Calculated properties

formula & symmetry & theory & remark & net magnetic moment μ [μ_B/atom] \\
\hline
CaZn$_{11}$ & Pm$\bar{3}$m & r2SCAN & - & 0.00 \\
Ce3EuErN5 & P-3m1 & r2SCAN & 4f moments left out; the magnetic order is undecided & 0.84 \\
Ti$_4$CO$_2$ & C2/m & r2SCAN+rVV10 & - & 0.00 \\
Y$_2$Zr$_2$O$_2$N$_2$I$_3$F & C2/m & r2SCAN+rVV10 & - & 0.00 \\
NdCoGe & P4/nmm & r2SCAN & 4f moments left out & 0.00 \\
Cs$_2$TlCuMn$_2$Te$_4$ & P4$_2$/nnm & r2SCAN+rVV10 & - & 0.00 \\
Be$_2$Co(BO$_3$)$_2$ & R$\bar{3}$ & r2SCAN+U+rVV10 & the magnetic order is undecided & 0.27 \\
LaYIrO$_5$ & C2/m & HSE06 & the magnetic order is undecided & 0.00 \\
Y$_2$ZnS$_4$ & Pnma & r2SCAN & - & 0.00 \\
lead dibromide (PbBr$_2$) & Fm$\bar{3}$m & r2SCAN & - & 0.00 \\
AlAsO4 & I-4 & r2SCAN+rVV10 & - & 0.00 \\
Mg$_5$MnV$_2$O$_8$ & Pm & r2SCAN+U & - & 0.00 \\
WCuSi2 & I4/mmm & r2SCAN & - & 0.00 \\
ScNi$_4$Si$_3$ & P2$_1$/m & r2SCAN & - & 0.00 \\
Ag$_2$Ir$_2$O$_5$ & C2/m & r2SCAN & the magnetic order is undecided & 0.01 \\
Nb2Rh2B3 & Cm & r2SCAN & - & 0.00 \\